Simulation summary

AgIn2AsTe2 (I-4m2) by DFT (PBEsol) (remark: doubtful: it relaxed to a cell whose proportions differ from the given one's by over 8%) -> shear modulus (VRH average) 16.90 GPa, E_Hill 45.38 GPa, single-crystal elastic constant C11 74.08 GPa, single-crystal elastic constant C12 28.42 GPa, single-crystal elastic constant C13 40.75 GPa, single-crystal elastic constant C33 63.86 GPa
Ti₅In (P6̄2m) by MACE-MPA-0 (machine-learned potential) -> shear modulus (VRH average) 32.63 GPa, E_Hill 89.17 GPa, single-crystal elastic constant C11 156.1 GPa, single-crystal elastic constant C12 113.1 GPa, single-crystal elastic constant C13 71.20 GPa, single-crystal elastic constant C33 179.8 GPa
Cu₂ZnSnSeTe₃ (Cm) by PET-OMAD-S (machine-learned potential) -> shear modulus (VRH average) 20.34 GPa, E_Hill 54.17 GPa, Poisson's ratio νH in the Hill approximation 0.331, aggregate compressional wave velocity VP 3.660 km s⁻¹, polycrystalline shear wave velocity 1.838 km s⁻¹, Debye temperature (elastic) 205.5 K
Y₄SnTe₄ (C2/m) by PET-OMat-S (machine-learned potential) -> shear modulus (VRH average) 23.15 GPa, E_Hill 56.94 GPa, Poisson's ratio νH in the Hill approximation 0.230
BaCa4Te2Se3 (Cm) by PET-OMAD-S (machine-learned potential) -> shear modulus (VRH average) 25.59 GPa, E_Hill 63.57 GPa, highest zone-center phonon frequency of the computed cell 215.8 1/cm, mixing energy relative to BaCa₄Te₅ and BaCa₄Se₅ in the C2/m structure 18.97 meV/atom, Poisson's ratio νH in the Hill approximation 0.242, aggregate compressional wave velocity VP 4.120 km s⁻¹
MgTi₂CuZn₂CdSi₂ (Amm2) by PET-MAD-S 1.6 (machine-learned potential) -> shear modulus (VRH average) 48.06 GPa, E_Hill 124.7 GPa, highest zone-center phonon frequency of the computed cell 335.7 1/cm, mixing energy relative to Mg₃CuZn₂CdSi₂ and Ti₃CuZn₂CdSi₂ in the Amm2 structure -14.94 meV/atom, Poisson's ratio νH in the Hill approximation 0.298, aggregate compressional wave velocity VP 5.417 km s⁻¹
Ca2Ir2RuAu (C2/m) by PET-OMat-S (machine-learned potential) -> shear modulus (VRH average) 47.23 GPa, E_Hill 126.5 GPa, Poisson's ratio νH in the Hill approximation 0.339, aggregate compressional wave velocity VP 4.148 km s⁻¹, polycrystalline shear wave velocity 2.046 km s⁻¹, Debye temperature (elastic) 257.6 K
Fe₂NiGa (P4/mmm) by PET-OMat-S (machine-learned potential) -> shear modulus (VRH average) 56.16 GPa, E_Hill 149.0 GPa, single-crystal elastic constant C11 171.6 GPa, single-crystal elastic constant C12 151.4 GPa, single-crystal elastic constant C13 103.0 GPa, single-crystal elastic constant C33 232.6 GPa
ScHfNi (Pnma) by PET-OMat-S (machine-learned potential) -> shear modulus (VRH average) 37.22 GPa, E_Hill 98.99 GPa, Poisson's ratio νH in the Hill approximation 0.330, aggregate compressional wave velocity VP 4.186 km s⁻¹, polycrystalline shear wave velocity 2.109 km s⁻¹, Debye temperature (elastic) 265.4 K
CoNi₂Cu (R3̄m) by EAM (force field) -> shear modulus (VRH average) 74.50 GPa, E_Hill 193.6 GPa, single-crystal elastic constant C11 287.1 GPa, single-crystal elastic constant C12 111.4 GPa, single-crystal elastic constant C13 86.44 GPa, single-crystal elastic constant C33 302.1 GPa
ordered Cs₀.₅Rb₀.₅K₂OCl (P4/m) by hybrid DFT (HSE06) -> shear modulus (VRH average) 11.57 GPa, E_Hill 31.32 GPa, Poisson's ratio νH in the Hill approximation 0.354, aggregate compressional wave velocity VP 4.362 km s⁻¹, polycrystalline shear wave velocity 2.074 km s⁻¹, Debye temperature (elastic) 224.8 K
BaPt2In (P63/mmc) by MACE-MPA-0 (machine-learned potential) -> shear modulus (VRH average) 26.44 GPa, E_Hill 69.36 GPa, single-crystal elastic constant C11 129.5 GPa, single-crystal elastic constant C12 61.74 GPa, single-crystal elastic constant C13 27.79 GPa, single-crystal elastic constant C33 83.93 GPa
V₅Ir₄Pt (P4/mmm) by SevenNet-l3i5 (machine-learned potential) -> shear modulus (VRH average) 97.80 GPa, E_Hill 261.4 GPa, single-crystal elastic constant C11 411.8 GPa, single-crystal elastic constant C12 159.3 GPa, single-crystal elastic constant C13 224.3 GPa, single-crystal elastic constant C33 356.4 GPa
CaNd₂Ni₄Ga₂ (C2/m) by MACE-MPA-0 (machine-learned potential) -> shear modulus (VRH average) 29.85 GPa, E_Hill 79.23 GPa, highest zone-center phonon frequency of the computed cell 245.4 1/cm, Poisson's ratio νH in the Hill approximation 0.327, aggregate compressional wave velocity VP 4.146 km s⁻¹, polycrystalline shear wave velocity 2.101 km s⁻¹
Y3BiTe2 (C2/m) by PET-OMAD-S (machine-learned potential) -> shear modulus (VRH average) 26.68 GPa, E_Hill 69.90 GPa, Poisson's ratio νH in the Hill approximation 0.310, aggregate compressional wave velocity VP 3.705 km s⁻¹, polycrystalline shear wave velocity 1.944 km s⁻¹, Debye temperature (elastic) 211.5 K
Ti2Pd2Ag (P4/mbm) by MACE-MPA-0 (machine-learned potential) -> shear modulus (VRH average) 36.15 GPa, E_Hill 98.82 GPa, single-crystal elastic constant C11 178.8 GPa, single-crystal elastic constant C12 109.1 GPa, single-crystal elastic constant C13 105.9 GPa, single-crystal elastic constant C33 132.2 GPa
Fe₃NiN (Pm3̄m) by PET-OMat-S (machine-learned potential) -> shear modulus (VRH average) 42.40 GPa, E_Hill 114.6 GPa, single-crystal elastic constant C11 215.7 GPa, single-crystal elastic constant C12 85.28 GPa, single-crystal elastic constant C44 31.56 GPa, Poisson's ratio νH in the Hill approximation 0.352
ordered Na₀.₇₅Li₀.₂₅TiIrSn (P4̄3m) by DFT (PBEsol) -> shear modulus (VRH average) 64.70 GPa, E_Hill 168.7 GPa, highest zone-center phonon frequency of the computed cell 397.9 1/cm, median photon energy hν for optical transitions 2.684 eV, mixing energy relative to LiTiIrSn and NaTiIrSn in the F4̄3m structure 5.454 meV/atom, Poisson's ratio νH in the Hill approximation 0.303
KC₂N₂Br (C2/m) by DFT (PBEsol) -> shear modulus (VRH average) 3.16 GPa, E_Hill 8.60 GPa, Poisson's ratio νH in the Hill approximation 0.363, aggregate compressional wave velocity VP 2.734 km s⁻¹, polycrystalline shear wave velocity 1.269 km s⁻¹, Debye temperature (elastic) 147.2 K
Ba₂Cu₂O₃ (C2/m) by MACE-MPA-0 (machine-learned potential) -> shear modulus (VRH average) 15.56 GPa, E_Hill 41.97 GPa, Poisson's ratio νH in the Hill approximation 0.349, aggregate compressional wave velocity VP 3.714 km s⁻¹, polycrystalline shear wave velocity 1.788 km s⁻¹, Debye temperature (elastic) 213.8 K
Ni₂CuAl₂ (P3m1) by EAM (force field) -> shear modulus (VRH average) 18.50 GPa, E_Hill 52.27 GPa, single-crystal elastic constant C11 128.4 GPa, single-crystal elastic constant C12 105.5 GPa, single-crystal elastic constant C13 69.78 GPa, single-crystal elastic constant C33 151.6 GPa
Y3MnAl3Ge2 (P-62m) by MACE-MPA-0 (machine-learned potential) -> shear modulus (VRH average) 51.01 GPa, E_Hill 124.2 GPa, single-crystal elastic constant C11 116.6 GPa, single-crystal elastic constant C12 35.25 GPa, single-crystal elastic constant C13 52.29 GPa, single-crystal elastic constant C33 161.0 GPa
Mn2Fe3 (C2/m) by PET-OMat-S (machine-learned potential) -> shear modulus (VRH average) 75.12 GPa, E_Hill 197.2 GPa, Poisson's ratio νH in the Hill approximation 0.313, aggregate compressional wave velocity VP 5.796 km s⁻¹, polycrystalline shear wave velocity 3.026 km s⁻¹, Debye temperature (elastic) 450.1 K
Ba6Zn3InGe4 (C2) by PET-MAD-S 1.6 (machine-learned potential) -> shear modulus (VRH average) 19.10 GPa, E_Hill 48.30 GPa, highest zone-center phonon frequency of the computed cell 187.6 1/cm, mixing energy relative to Ba₃Zn₂Ge₂ and Ba₃In₂Ge₂ in the Immm structure -4.701 meV/atom, Poisson's ratio νH in the Hill approximation 0.265, aggregate compressional wave velocity VP 3.345 km s⁻¹
Ca₄H₂F₂BrCl₃ (Fmm2) by r²SCAN+D3(BJ) -> shear modulus (VRH average) 26.25 GPa, E_Hill 65.82 GPa, mixing energy relative to Ca₂HFBr₂ and Ca₂HFCl₂ in the P4̄m2 structure 7.485 meV/atom, Poisson's ratio νH in the Hill approximation 0.254
Rb₂WClI₃Br₂ (Cm) by PET-MAD-S 1.6 (machine-learned potential) -> shear modulus (VRH average) 6.62 GPa, E_Hill 16.77 GPa, highest zone-center phonon frequency of the computed cell 305.9 1/cm, Poisson's ratio νH in the Hill approximation 0.266, aggregate compressional wave velocity VP 2.084 km s⁻¹, polycrystalline shear wave velocity 1.178 km s⁻¹
MoRu₂Al (P4/mmm) by PET-OMat-S (machine-learned potential) -> shear modulus (VRH average) 113.9 GPa, E_Hill 295.0 GPa, single-crystal elastic constant C11 336.6 GPa, single-crystal elastic constant C12 189.7 GPa, single-crystal elastic constant C13 187.7 GPa, single-crystal elastic constant C33 350.6 GPa
Na₂AgI₃ (C2/m) by DFT (PBEsol) -> shear modulus (VRH average) 9.96 GPa, E_Hill 26.21 GPa, Poisson's ratio νH in the Hill approximation 0.315, aggregate compressional wave velocity VP 2.759 km s⁻¹, polycrystalline shear wave velocity 1.433 km s⁻¹, Debye temperature (elastic) 152.8 K
ordered Mg₀.₂₅Cd₀.₂₅Hg₀.₅Se (I4̄2m) by PET-OMat-S (machine-learned potential) -> shear modulus (VRH average) 15.11 GPa, E_Hill 40.61 GPa, single-crystal elastic constant C11 55.25 GPa, single-crystal elastic constant C12 37.88 GPa, single-crystal elastic constant C13 37.56 GPa, single-crystal elastic constant C33 54.23 GPa
Ag₃AuIn₄O₈ (R3̄m) by SevenNet-l3i5+D3(BJ) (machine-learned potential) -> shear modulus (VRH average) 29.07 GPa, E_Hill 80.69 GPa, single-crystal elastic constant C11 159.1 GPa, single-crystal elastic constant C12 77.06 GPa, single-crystal elastic constant C13 90.76 GPa, single-crystal elastic constant C33 287.6 GPa
Cs2SnF6 (Fm-3m) by DFT (r2SCAN) -> shear modulus (VRH average) 5.92 GPa, E_Hill 15.75 GPa, single-crystal elastic constant C11 23.41 GPa, single-crystal elastic constant C12 11.66 GPa
Fe3Ni5 (Cmmm) by PET-OMat-S (machine-learned potential) -> shear modulus (VRH average) 87.31 GPa, E_Hill 222.4 GPa, highest zone-center phonon frequency of the computed cell 284.0 1/cm, Poisson's ratio νH in the Hill approximation 0.273, aggregate compressional wave velocity VP 5.700 km s⁻¹, polycrystalline shear wave velocity 3.183 km s⁻¹